Calculated properties

A (0001) slab of alpha-quartz silica (7.3 Å film) was studied in DFT (PBEsol), where its surface energy equals 2.39 J/m². In experiments on SiO2 (quartz, P3121), the mean surface energy is 0.78 J/m² (powder).